Computed values

BeFH (#24) | PBEsol | Γ-point frequency of the computational cell's topmost phonon branch 2023 1/cm | alloy formation enthalpy from the I-42d parent compounds BeH2 and BeF2 59.08 meV/atom
PtPdCu6 (P4/mmm) | MACE-MPA-0 (machine-learned potential) (remark: without LO-TO splitting) | maximum zone-center phonon frequency (no LO-TO splitting) 221 1/cm
BeCdO4Zn2 (#121) | PBE0 (remark: without LO-TO splitting) | maximum zone-center phonon frequency (no LO-TO splitting) 664 1/cm
PbPt3Sn2 (#155) | PET-OMat-S (machine-learned potential) (remark: without LO-TO splitting) | maximum zone-center phonon frequency (no LO-TO splitting) 171 1/cm
O3Y2Zr (#139) | BEEF-vdW (remark: doubtful) | N(E) within ~0.2 eV of EF 0.342 states/eV per atom
Hg2MgPbS3Te (#1) | PBEsol | mean separation ⟨d⟩ between sulfur and its 4 closest neighbors 2.609 Å
ordered GaSe0.25S0.75 (#8) | r2SCAN+D3(BJ) | frequency of the lowest Γ-point optical mode (negative values denote imaginary frequencies) 70.44 1/cm
Ru5Ta (#123), on the lattice of TaCu5 | rMS-RPBEl | N(E) within ~0.2 eV of EF 0.922 states/eV per atom
Sn2S3Te (P-3m1), +1% biaxial strain in the (0001) plane | rVV10 | V/N 26.4 Å3/atom
AsAu5Mg (#123) | MACE-MPA-0 (machine-learned potential) | ΔHf -0.16 eV/atom
Au2LiSn (#225) | vdW-DF-cx (remark: doubtful) | average Fermi velocity 10.12 10⁵ m/s
Li2ZnSi (F-43m) | SCAN | conduction-band effective mass 0.40 m_e
CGe3Si2 (#44), +1% biaxial strain in the (001) plane, other dimensions held | GFN1-xTB (tight binding) | N(E) within ~0.2 eV of EF 0.026 states/eV per atom | strain energy per atom 2.355 meV/atom | mean in-plane stress σ∥ (positive = tensile) 1.932 GPa
Ag3CoZn4 (#123) | r²SCAN | N(E) within ~0.2 eV of EF 0.286 states/eV per atom
Cd5MgS4Te2 (#25) | PBEsol | conduction-band effective mass 0.11 m_e
ordered Sc0.6In0.2Al0.2N (#44) | r²SCAN (remark: without LO-TO splitting) | maximum zone-center phonon frequency (no LO-TO splitting) 695 1/cm